First-principles data

| Compound | Case | Functional | Remark | Share of the named motion in the band [%] |
|---|---|---|---|---|
| α-cristobalite SiO2(101) slab bearing 4.9 single silanols (≡Si-OH) per square nanometer of surface | band of the scissor of CH2 bonded to two C (mixed with the bend of CH bonded to two C and Ru; 2 modes per cell) at the reacting site after the step Ru(chd)(CO)3 → Ru(chd)(CO)2* + CO (chd = 1,3-cyclohexadiene), cell area 1.6 nm² | r²SCAN+rVV10 | the product may have lower forms | 68 |